Computed values

According to r2SCAN+rVV10, CdAg₂SiSe₃S (0 1 0) (Cm, #8) (remark: perhaps lowered by a distortion) has a specific surface energy of 0.54 J m⁻².

According to r2SCAN, the (001) surface of TiSn3O8 (Immm) has a specific surface energy of 1.02 J m⁻².

According to r2SCAN+rVV10, the (110) surface of Hg8Zn3NiTe12 (P1) (remark: may be polar) has a specific surface energy of 0.38 J m⁻².

According to r2SCAN, TaThC₂ (1 0 3) (Pnma, #62) has a specific surface energy of 2.07 J m⁻².

According to r2SCAN, Ni₃Lu₂Si (0001) (P6₃/mmc, #194) (no spin) has a specific surface energy of 1.85 J m⁻².

According to r2SCAN, Hf₃SiC₂ (101̄1) (P6₃/mmc, #194) has a specific surface energy of 2.30 J m⁻².

At the r2SCAN level, the (021) surface of Cu2HgSnTe3Se (Cm) shows a specific surface energy of 0.33 J m⁻².

At the PBEsol level, InMn₃N (1 1 0) (Pm3̄m, #221) shows a specific surface energy of 1.97 J m⁻².

According to r2SCAN, the (10-14) surface of Y4HfN4 (R-3m) has a specific surface energy of 1.53 J m⁻².

At the r2SCAN level, AlNbNi₂ (3 3 1) (Fm3̄m, #225) (no spin) shows a specific surface energy of 2.23 J m⁻².

At the r2SCAN level, Ga₂Mn₆ScGe₄ (112̄0) (P6̄m2, #187) shows a specific surface energy of 1.38 J m⁻².

According to r2SCAN, CdCu₂GeSe₂S₂ (1 1 0) (Pmn2₁, #31) has a specific surface energy of 0.29 J m⁻².

According to r2SCAN+rVV10, InHgCuTe₃ (0 1 1) (C222₁, #20) has a specific surface energy of 0.40 J m⁻².

According to r2SCAN, the (11-1) surface of Mn5Si (C2/m) has a specific surface energy of 1.76 J m⁻².

According to r2SCAN, the (10-10) surface of Mg17CdZn18Se18S18 (P3m1) has a specific surface energy of 0.49 J m⁻².

According to RPBE, Sn₂TlSe₃ (1 0 5) (Immm, #71) (remark: perhaps lowered by a distortion) has a specific surface energy of 0.02 J m⁻².

At the PBEsol level, the (311) surface of TiTc2Sb (Fm-3m) shows a specific surface energy of 2.15 J m⁻².

At the r2SCAN level, Sn₂AuNi (011̄1) (P3̄m1, #164) (no spin) shows a specific surface energy of 1.05 J m⁻².

At the r2SCAN+rVV10 level, InGe₂Sb (1 1 6) (I4̄2d, #122) shows a specific surface energy of 0.71 J m⁻².

At the r2SCAN level, G-phase Al₁₂Mn (3 1 0) shows a specific surface energy of 1.16 J m⁻².

At the PBEsol level, the (311) surface of CuPt5S8 (F-43m) shows a specific surface energy of 0.82 J m⁻².

According to r2SCAN, the (112) surface of Ba5Sn3 (I4/mcm) has a specific surface energy of 0.45 J m⁻².

At the r2SCAN level, Ti₃GeO₈ (2 0 1) (P2/m, #10) shows a specific surface energy of 0.71 J m⁻².

At the r2SCAN level, In₂ZnTe₄ (1 1 0) (I4̄, #82) (remark: may be polar) shows a specific surface energy of 0.42 J m⁻².